DFT results

[DFT-r2SCAN] fluorite calcium fluoride, gold at the calcium position (remark: this charge state isn't settled): Au–F nearest-neighbour bond length for charge +2 = 1.97 Å, Au off-site displacement, q = +2 = 0.00 Å, Au–F nearest-neighbour bond length for charge +1 = 1.99 Å, Au off-site displacement, q = +1 = 0.00 Å